DFT results

The reaction MoO2(acac)2 → C10H13MoO6* + H* (by C-H scission; MoO2(acac)2 = bis(acetylacetonato)dioxomolybdenum) at a full inhibitor layer of acetic acid (bound by AcOH → C2H3O2* + ½ H2; 7.4 per nm²) on clean (110) facet of W (cell footprint 1.48 nm²) was studied in r2SCAN+rVV10 (remark: not checked against measurements; from a constrained structure, not a true saddle; the inhibitors move aside, over an unknown barrier), where its energy of the transition state with respect to the separated reactants equals 3.01 eV, its activation energy from the adsorbed state equals 3.83 eV and its inhibitor-induced shift in transition-state energy (inhibited minus uninhibited surface, each at its best site) equals 9.32 eV.
Within RPBE//r2SCAN+rVV10, the reaction Ru(tmm)(CO)3 → C7H5O3Ru* + H* (by C-H scission; Ru(tmm)(CO)3 = tricarbonyl(trimethylenemethane)ruthenium) on clean (110) facet of Cu (cell footprint 1.08 nm²) (remark: r2SCAN+rVV10 missed its lab check on barriers; a higher saddle may lie on the way) is found to have an energy of the transition state with respect to the separated reactants of 1.11 eV.